r2SCAN with HSE06 band edges run on alpha-quartz silicon(IV) oxide, B_O defect, at the chemical-potential limit giving the lowest formation energy, Δμ(B) = -0.12 eV, Δμ(O) = -4.53 eV (elemental references) (remark: an unsure finite-size correction; not checked against measurements) finished: defect formation energy at the valence band maximum (q = +2) = -1.32 eV
r2SCAN with HSE06 band edges run on luzonite AlAs4Ga3 [P-43m], C_As defect, ordered alloy, under the most favorable growth conditions for the defect, Δμ_C = 0 eV and Δμ_As = -0.86 eV relative to the elemental phases (remark: not checked against measurements) finished: defect formation energy at the valence band maximum (q = -1) = 2.21 eV, E_form (EF at midgap) = 1.37 eV
r2SCAN with HSE06 band edges run on LiNbO3-type lithium metatantalate, Sn_Ta defect, at the chemical-potential limit giving the lowest formation energy, Δμ(Sn) = -3.41 eV, Δμ(Ta) = -8.51 eV (elemental references) (remark: not checked against measurements) finished: defect formation energy at the valence band maximum (q = +1) = 1.07 eV
r2SCAN with HSE06 band edges run on AlGa3P4 [P-43m], Ti_Ga defect, ordered alloy, under the most favorable growth conditions for the defect, Δμ_Ti = -1.6 eV and Δμ_Ga = 0 eV relative to the elemental phases (remark: the defect may not keep this charge in a larger cell; not checked against measurements) finished: defect formation energy at the valence band maximum (q = -2) = 6.67 eV
r2SCAN with HSE06 band edges run on HfSiO4 [I41/amd], K on Si's site, in the growth that favours it most, with chemical potentials relative to the elements of -2.91 eV for K and -7.1 eV for Si (remark: not converged with the cell's size; not checked against measurements) finished: defect formation energy at the valence band maximum (q = +3) = 4.41 eV, defect formation energy at the valence band maximum (q = +2) = 5.07 eV, defect formation energy at the valence band maximum (q = +1) = 6.39 eV, defect formation energy at the valence band maximum (q = 0) = 8.70 eV, defect formation energy at the valence band maximum (q = -1) = 11.11 eV, defect formation energy at the valence band maximum (q = -3) = 17.39 eV
r2SCAN with HSE06 band edges + a polaron self-interaction correction run on Al3InP4 [P-43m], Zr_In defect, ordered alloy, under the most favorable growth conditions for the defect, Δμ_Zr = -2.37 eV and Δμ_In = 0 eV relative to the elemental phases (remark: not checked against measurements) finished: defect formation energy at the valence band maximum (q = 0) = 2.63 eV
hybrid DFT (HSE06) run on rhombohedral barium metatitanate, Si_O defect, Δμi = 0 for all elements, relative to the elemental phases (remark: not checked against measurements) finished: defect formation energy at the valence band maximum (q = +4) = -4.34 eV, defect formation energy at the valence band maximum (q = +2) = 2.36 eV, defect formation energy at the valence band maximum (q = 0) = 9.96 eV
r2SCAN with HSE06 band edges run on AlAs8Ga7 [F-43m], Bi_As defect, ordered alloy, 16e site, CN = 4 (Ga), mean bond 2.46 Å, Bi at 0 eV and As at -0.85 eV relative to their elemental phases, under the growth that favours the defect most (remark: not checked against measurements) finished: defect formation energy at the valence band maximum (q = 0) = 0.48 eV, E_form (EF at midgap) = 0.48 eV